According to hybrid DFT (HSE06), an O vacancy near the interface of HfO2 on Si(001) (1.1 Å into the amorphous HfO2 from interface 1, the upper (001) face of Si against HfO2, at a site bonded to 2 Hf + 1 Si) (remark: one site in one model; shallow levels aren't counted) has a defect charge stable across the Si bandgap of 0.00 e.
According to hybrid DFT (HSE06), an N dangling bond (backed by two Si) with added H near the interface of nitrided SiO2 on Si(110) (0.2 Å deep in Si, measured from interface 2) (remark: one site in one model; shallow levels aren't counted; a lower structure may be missing) has a defect charge stable across the Si bandgap of 0.00 e.
According to HISS, a Si dangling bond (backed by two Si and one O) with added H near the interface of HfO2/SiO2 on Si(001) (model 2) (0.6 Å into the Si from interface 1, the upper (001) face of Si against SiO2) (remark: one site in one model; shallow levels aren't counted; a lower structure may be missing) has a defect charge stable across the Si bandgap of 0.00 e.
At the DFT (r2SCAN) level, Si_3≡Si• + Cl near the Al₂O₃/Si(001) interface (top interface Al₂O₃/Si(001), no. 1, 0.9 Å on the Si side) (remark: one site in one model; shallow levels aren't counted; a lower structure may be missing; the passivant also bonds to other atoms) shows a defect charge stable across the Si bandgap of 0.00 e.
According to HISS, near-interfacial oxygen vacancy in the Si₄O₅N₂/Si(001) system (0.3 Å deep in a-Si₄O₅N₂, measured from interface 1) (remark: one site in one model; shallow levels aren't counted) has a defect charge stable across the Si bandgap of 0.00 e.